A La atom occupying an Al lattice site next to a Hf atom occupying an Al lattice site (La_Al–Hf_Al) in sapphire (aluminum(III) oxide) (charge 0, spin 1/2, about C3 symmetry, nucleus: O with 3 Al at 1.80 to 1.94 Å and 1 La at 2.16 Å, 4.05 Å from the atom with the most spin, mean of 3 alike) was studied in r²SCAN on HSE06 geometries (remark: in a test radical the isotropic part was over 25% off the all-electron value), where its ¹⁷O isotropic hyperfine coupling constant equals -2.75 MHz and its uniaxial hyperfine constant b of the oxygen-17 nucleus (A∥ = a + 2b) equals -0.70 MHz.

Within DD-PBE0 on HSE06 geometries, an O vacancy defect next to a Nb atom occupying a Hf lattice site (Vac_O–Nb_Hf) in monoclinic hafnium(IV) oxide (charge +2, spin 1/2, on the O site with 3 Hf at a mean 2.08 Å, about C1 symmetry, nucleus: O with 1 Nb at 1.97 Å and 2 Hf at 2.12 to 2.17 Å, 1.97 Å from the atom with the most spin) is found to have a ¹⁷O isotropic hyperfine coupling constant of 2.41 MHz, a uniaxial hyperfine constant b of the oxygen-17 nucleus (A∥ = a + 2b) of -5.96 MHz, a ¹⁷O NQCC of -2.18 MHz and a local spin population from Voronoi analysis of 0.055 electrons.